Calculated properties

HSE06 on r2SCAN geometries gives a Zn atom (bonded to 4 O; 3.20 Å from the defect) at an O vacancy holding one H (charge +1; as H on metal; the missing O was bonded to 2 In and 1 Ga; nearest metals Ga at 1.8 Å, In at 2.0 Å, In at 2.4 Å, Zn at 3.2 Å and Zn at 3.3 Å) in amorphous InGaZnO4 cooled from the melt at 3 K/ps (remark: such values missed their lab check; a learned potential made the glass) a C_Q(⁶⁷Zn) of 23.5 MHz.